Compound & Space group & Functional & Formation energy [eV per atom] & experiment \\
\hline
Al₂Sr₃As₄ & C2/c & DFT-r2SCAN & -1.17 & - \\
calcium tungstate & I4₁/a & DFT-r2SCAN & -2.88 & formation enthalpy = -387 kcal/mol (298 K) \\